PBEsol run on TbB₁₂(001) surface (Fm-3m), 7.4 Å slab finished: avg. NN distance rNN = 1.743 Å, film thickness (nucleus to nucleus) = 5.967 Å, smallest interatomic separation = 1.637 Å
r2SCAN run on BaPt(11-20) surface (P6₃/mmc), 12.5 Å slab finished: avg. NN distance rNN = 2.920 Å, film thickness (nucleus to nucleus) = 10.28 Å, smallest interatomic separation = 2.731 Å
PBEsol run on Sr₅AgZn₄(101) surface (P4/mmm), 7.5 Å slab finished: avg. NN distance rNN = 3.004 Å, film thickness (nucleus to nucleus) = 6.517 Å, smallest interatomic separation = 2.578 Å
r2SCAN run on ZrPd₂Si₂(010) surface (Cmc2₁), 5.6 Å slab finished: avg. NN distance rNN = 2.440 Å, film thickness (nucleus to nucleus) = 4.392 Å, smallest interatomic separation = 2.353 Å
r2SCAN run on SrAg₂In₅(010) surface (Immm), 12.2 Å slab finished: avg. NN distance rNN = 2.892 Å, film thickness (nucleus to nucleus) = 11.39 Å, smallest interatomic separation = 2.763 Å
HSE06 run on CuWO₄(001) surface (P2₁/c), 7.9 Å slab (remark: not the ground state) finished: avg. NN distance rNN = 1.824 Å, film thickness (nucleus to nucleus) = 7.064 Å, smallest interatomic separation = 1.749 Å
HSE06 run on CsLiSnCl₆(11-20) surface (P312), 6.5 Å slab finished: avg. NN distance rNN = 2.498 Å, film thickness (nucleus to nucleus) = 7.323 Å, smallest interatomic separation = 2.343 Å
HSE06 run on Cs₂RbGaF₆(110) surface (Fm-3m), 12.9 Å slab finished: avg. NN distance rNN = 2.203 Å, film thickness (nucleus to nucleus) = 11.93 Å, smallest interatomic separation = 1.860 Å
r2SCAN run on Mg₃Ru₂PtSn₃(10-10) surface (P-62m), 6.5 Å slab finished: avg. NN distance rNN = 2.669 Å, film thickness (nucleus to nucleus) = 5.148 Å, smallest interatomic separation = 2.641 Å
r2SCAN run on Ru₂Co(11-20) surface (P-6m2), 7.9 Å slab finished: avg. NN distance rNN = 2.492 Å, film thickness (nucleus to nucleus) = 6.570 Å, smallest interatomic separation = 2.412 Å
r2SCAN run on TiVN(100) surface (P4/nmm), 4.5 Å slab finished: avg. NN distance rNN = 1.959 Å, film thickness (nucleus to nucleus) = 2.942 Å, smallest interatomic separation = 1.866 Å
r2SCAN run on Hf₂PdSi₂(010) surface (C2/m), 7.8 Å slab finished: avg. NN distance rNN = 2.499 Å, film thickness (nucleus to nucleus) = 6.283 Å, smallest interatomic separation = 2.334 Å
r2SCAN run on t-HfO₂(100) surface, 5.3 Å slab (remark: doubtful: the cell's symmetry or starting geometry may have kept it from a lower structure) finished: avg. NN distance rNN = 2.059 Å, film thickness (nucleus to nucleus) = 3.744 Å, smallest interatomic separation = 2.025 Å
r2SCAN run on Ni₈InSn₂(001) surface (Immm), 16.4 Å slab finished: avg. NN distance rNN = 2.516 Å, film thickness (nucleus to nucleus) = 14.70 Å, smallest interatomic separation = 2.479 Å
PBEsol run on IrSn2, (311) film, about 8 Å thick, with Ge for the outermost Sn finished: avg. NN distance rNN = 2.511 Å, thickness between the outermost atoms = 5.947 Å, distance from a substituent to the closest unsubstituted atom of the slab = 2.362 Å
PBEsol run on Ru₂Ir₂Co(11-20) surface (R3m), 6.7 Å slab finished: avg. NN distance rNN = 2.501 Å, film thickness (nucleus to nucleus) = 5.122 Å, smallest interatomic separation = 2.377 Å